added helium atom in amorphous Ta4N5, mean over cells, most stable site half filled in equilibrium with ideal He gas by RPBE on rescaled r2SCAN geometries (remark: not checked against measurements; a cell of the glass isn't fully settled; a learned potential made the glass) -> log10 of the gas pressure in bar (25 °C) 21.3, log10 of the gas pressure in bar (100 °C) 18.2, log10 of the gas pressure in bar (400 °C) 12.7
added chlorine atom in amorphous Ru37Ta37N26, mean over cells, most stable site half filled in equilibrium with ideal Cl2 gas by PBEsol on rescaled r2SCAN geometries (remark: not checked against measurements; a most stable site has a host atom moved to another place, and a lower one may have been missed; a site's energy may be too low, if the glass itself settled; a learned potential made the glass) -> log10 of the gas pressure in bar (25 °C) -3.7, log10 of the gas pressure in bar (100 °C) -1.1, log10 of the gas pressure in bar (400 °C) 3.3